Calculated properties

According to MACE-MPA-0 (machine-learned potential), Ta2Mo (P-3m1) has an arithmetic mean of the Voigt and Reuss shear moduli of 58.47 GPa, an aggregate Young's modulus Y (VRH) of 162.4 GPa, a C11 of 314.9 GPa, a C12 of 197.8 GPa, a C13 of 217.3 GPa and a C33 of 297.7 GPa.